Computed values

When the reaction O-[C3H9Si]* + LaCp3 → O-La(C5H5)2* + [C3H9Si]C5H5 (LaCp3 = tris(cyclopentadienyl)lanthanum) at a full inhibitor layer of (dimethylamino)trimethylsilane (bound by SiMe3(NMe2) + H* → SiC3H9* + C2H7N; 2.5 per nm²), less one molecule per cell, on amorphous HfO2 with 6.7 OH per nm² (1.19 nm² cell) is calculated with r2SCAN+rVV10 (remark: not checked against measurements; a spectator ligand has slipped on or left its metal; one patch of a glass that a learned potential made), the transition-state energy relative to the separated reactants is 1.25 eV and the reaction barrier from the adsorbed state is 2.53 eV.